Computed values

We ran SCAN on ZnZr3 in Pmmn (on the lattice of MgZr3) and found that its DOS within ~0.2 eV of EF is 0.977 states/eV per atom. When rhombohedral perovskite CuLaO3 is calculated with DFT-r2SCAN, the DOS within ~0.2 eV of EF is 0.256 states/eV per atom. We ran vdW-DF-cx on Ti3InB4 in Pmmm and found that its DOS within ~0.2 eV of EF is 0.416 states/eV per atom. We ran SCAN on rhombohedral barium germanide (BaGe2) in R-3m, rhombohedral and found that its DOS within ~0.2 eV of EF is 0.184 states/eV per atom and its mean Fermi speed is 4.001 10⁵ m/s. We ran DFT (LDA) on TiRhCuGa in F-43m (+2.4% biaxial strain in the (111) plane, other dimensions held) and found that its DOS within ~0.2 eV of EF is 0.840 states/eV per atom and its mean Fermi speed is 2.745 10⁵ m/s. When monoclinic Ge2S2Se4Zr in C2, monoclinic (on the lattice of ZrHf2S2Se4) is calculated with rVV10, the DOS within ~0.2 eV of EF is 0.336 states/eV per atom. When hexagonal intermetallic Ti2RhPdGa2 in P-6m2, hexagonal is calculated with DFT-HSE06, the DOS within ~0.2 eV of EF is 0.351 states/eV per atom. We ran DFT-r2SCAN on orthorhombic GePt3Si2 in C222, orthorhombic (remark: doubtful) and found that its DOS within ~0.2 eV of EF is 0.384 states/eV per atom, its Voigt–Reuss–Hill shear modulus is 9.54 GPa, its Hill-averaged Young's modulus is 28.10 GPa, its Poisson's ratio (Voigt–Reuss–Hill average) is 0.473, its vL (polycrystal) is 3.869 km s⁻¹ and its aggregate shear-wave velocity VS is 0.879 km s⁻¹. We ran DFT-r2SCAN on tetragonal Al2CuNiPt2Ti2 in P-4m2, tetragonal (at 2.5 GPa) and found that its DOS within ~0.2 eV of EF is 0.591 states/eV per atom. When monoclinic intermetallic Sr2CdSn3 in Cm, monoclinic is calculated with DFT-HSE06, the DOS within ~0.2 eV of EF is 0.223 states/eV per atom, the Voigt–Reuss–Hill shear modulus is 14.96 GPa, the Hill-averaged Young's modulus is 39.59 GPa, the Poisson's ratio (Voigt–Reuss–Hill average) is 0.324, the vL (polycrystal) is 3.130 km s⁻¹ and the aggregate shear-wave velocity VS is 1.598 km s⁻¹. When Cu5Sn in R32 is calculated with DFT-HSE06, the DOS within ~0.2 eV of EF is 0.224 states/eV per atom. We ran optB88-vdW on tetragonal BaGeIn4Si2 in P4/mmm, tetragonal (on the lattice of BaMg4GeSi2) and found that its DOS within ~0.2 eV of EF is 0.499 states/eV per atom.